DFT results

r2SCAN+rVV10 run on InSe₃ (P1) finished: energy of formation = -0.30 eV/atom
r2SCAN+rVV10 run on La₁₀Sb₃Se₇ (C2/m) finished: volume = 30.1 Å³/atom